First-principles data

1. entrance-channel complex of the gas-phase Ga(CH3)3 + PH3 → Ga(CH3)2(PH2) + CH4 protolysis, singlet spin state: ωB97X-D3(BJ) entropy at 298 K and 1 bar relative to the separated reactants -138.8 J/(mol K), total Hirshfeld charge on the first reactant's atoms -0.24 e
2. reactant complex (RC) of the oxidative addition RhCl(PF3)(g) + HF(g) → RhHClF(PF3)(g), S = 1: ωB97X-D3(BJ) entropy at 298 K and 1 bar relative to the separated reactants -114.6 J/(mol K), Cl-H distance (additional bond between the two reactants) 2.07 Å, Cl-H Mayer bond order (additional bond between the two reactants) 0.14, total Hirshfeld charge on the first reactant's atoms 0.04 e, net spin population on the first reactant's atoms 1.96
3. product complex (PC) for the ligand exchange WBr5(g) + SiH(CH3)3(g) → WHBr4(g) + SiBr(CH3)3(g), doublet state: ωB97X-D3(BJ) entropy at 298 K and 1 bar relative to the separated reactants -172.2 J/(mol K), total Hirshfeld charge on the first reactant's atoms -0.17 e, net spin population on the first reactant's atoms 1.01
4. reactant complex of the gas-phase ligand exchange Ir(acac)(cod) + BCl3 → Ir(cod)Cl + BCl2OC(CH3)(CHC(CH3)(O)), singlet; acac: acetylacetonate, cod: 1,5-cyclooctadiene: ωB97X-D3(BJ) entropy at 298 K and 1 bar relative to the separated reactants -183.8 J/(mol K), C-B distance (additional bond between the two reactants) 1.68 Å, C-B Mayer bond order (additional bond between the two reactants) 0.85, total Hirshfeld charge on the first reactant's atoms 0.35 e